At the DFT-r2SCAN level, a P interstitial in β-Ga$_{2}$O$_{3}$ shows a closest phosphorus–oxygen distance, charge state +5 of 1.52 angstrom, a closest phosphorus–oxygen distance, charge state +3 of 1.55 angstrom, a closest phosphorus–oxygen distance, charge state +1 of 1.55 angstrom and a closest phosphorus–oxygen distance, charge state -1 of 1.56 angstrom.